Calculated properties

12.7°/[110] asymmetric tilt boundary joining the (-6 6 7) plane of one grain to the (-7 7 5) plane of the other in CsCl-type NiAl | r2SCAN | areal excess volume: 0.22 Å | minimum Al-Al internuclear distance: 2.52 Å | smallest distance between an aluminum atom and any nickel atom: 2.27 Å | minimum Ni-Ni internuclear distance: 2.37 Å